Within r²SCAN on r²SCAN+rVV10 geometries, a surface Mo atom (bonded to O and 10 Mo, and to O of the adsorbate; 1.1 Å below the adsorbate-free surface's top heavy atom) beside intact adsorbed MeSO3H on Mo(110), with half a layer of O in threefold hollows (2×1) (coverage 0.89 per nm²) (remark: at best metastable, as a reacted form is lower) is found to have a Bader charge of Mo (ground state) of 0.54 e and a Bader charge of Mo (with the core hole, counting its charge) of 0.11 e.